Calculated properties

Bi2CaO4 (C2/m), for T = 300 K by r2SCAN+rVV10 -> cutoff frequency for 50% of the phonon heat transport in 100 nm grains 66 cm-1, cutoff frequency for 90% of the phonon heat transport in 100 nm grains 262 cm-1